- bare Ru(0001), tricarbonyl(2,3-dimethylbutadiene)ruthenium adsorbed on a full inhibitor layer of bis(dimethylamino)dimethylsilane (bound by SiMe2(NMe2)2 → SiC6H17N2* + ½ H2; 1.9 per nm²), less one molecule per cell,, 1.57 nm² cell: r2SCAN+rVV10 (remark: not checked against measurements) energy of molecular adsorption, with negative values meaning bound -3.82 eV
- amorphous SiO$_2$ surface bearing 4.1 OH groups per nm², MoCl5 adsorbed on a full inhibitor layer of 2,2,6,6-tetramethyl-3,5-heptanedione (enol) (bound by Hthd + OH* → C11H19O2* + H2O; 1.4 per nm²), less one molecule per cell,, surface cell area 1.45 nm²: rev-vdW-DF2//r2SCAN+rVV10 (remark: not checked against measurements; one patch of a glass that a learned potential made; the slab has a lower form) energy of molecular adsorption, with negative values meaning bound -1.09 eV
- amorphous Si3N4 with 4.3 NH2 and 4.3 NH per nm², bis(ethylcyclopentadienyl)ruthenium adsorbed on a full inhibitor layer of butyltrihydroxysilane (bound by Si(nBu)(OH)3 + NH2* → SiC4H11O3* + NH3; 3.4 per nm²), 1.16 nm² cell: optB88-vdW//r2SCAN+rVV10 (remark: not checked against measurements; one patch of a glass that a learned potential made; the slab has a lower form) energy of molecular adsorption, with negative values meaning bound -1.24 eV
- clean (110) surface of tungsten, trimethylaluminium adsorbed on a full inhibitor layer of bis(dimethylamino)dimethylsilane (bound by SiMe2(NMe2)2 → SiC4H12N* + C2H6N*; 1.3 per nm²), surface cell area 1.48 nm²: rev-vdW-DF2//r2SCAN+rVV10 (remark: not checked against measurements) energy of molecular adsorption, with negative values meaning bound -0.45 eV
- bare TiN(100) slab, bis(tert-butylimido)bis(dimethylamido)molybdenum adsorbed on a full inhibitor layer of butanethiol (bound by BuSH → C4H9S* + ½ H2; 5.6 per nm²), less one molecule per cell,, surface cell area 1.78 nm²: rev-vdW-DF2//r2SCAN+rVV10 (remark: not checked against measurements; its electronic state is in doubt; the reference layer relaxed to a lower form) energy of molecular adsorption, with negative values meaning bound -0.63 eV
- clean (111) surface of copper, HfCl4 adsorbed on a full inhibitor layer of benzenethiol (bound by PhSH → C6H5S* + ½ H2; 5.4 per nm²), less one molecule per cell,, surface cell area 1.48 nm²: optB88-vdW//r2SCAN+rVV10 (remark: not checked against measurements) energy of molecular adsorption, with negative values meaning bound -0.45 eV
- amorphous HfO$_2$ surface bearing 6.7 OH groups per nm², tetrakis(dimethylamido)hafnium adsorbed on a full inhibitor layer of CF3COOH (bound by CF3COOH + OH* → C2O2F3* + H2O; 4.2 per nm²), less one molecule per cell,, surface cell area 1.19 nm²: HSE06-D3(BJ)//r2SCAN+rVV10 (remark: not checked against measurements; one patch of a glass that a learned potential made) energy of molecular adsorption, with negative values meaning bound -0.88 eV
- amorphous Al$_2$O$_3$ surface bearing 7.2 OH groups per nm², Mo(CO)6 adsorbed on a full inhibitor layer of 1,3-dimethylimidazol-2-ylidene (bound by IMe → IMe*; 0.9 per nm²), surface cell area 1.11 nm²: optB88-vdW//r2SCAN+rVV10 (remark: not checked against measurements; one patch of a glass that a learned potential made; the slab has a lower form) energy of molecular adsorption, with negative values meaning bound -1.00 eV
- OH-covered Cu$_2$O(100) (5.6 bridging OH per nm²), a model for native Cu oxide, tetrakis(dimethylamido)hafnium adsorbed on a full inhibitor layer of ethanol (bound by EtOH + OH* → C2H5O* + H2O; 5.6 per nm²), surface cell area 1.43 nm²: r2SCAN+rVV10 (remark: not checked against measurements) energy of molecular adsorption, with negative values meaning bound -0.59 eV
- bare Mo(110), MoCl5 adsorbed on a full inhibitor layer of thiophene (bound by thiophene → C4H4S*; 2.6 per nm²), less one molecule per cell,, 1.54 nm² cell: rev-vdW-DF2//r2SCAN+rVV10 (remark: not checked against measurements) energy of molecular adsorption, with negative values meaning bound -3.54 eV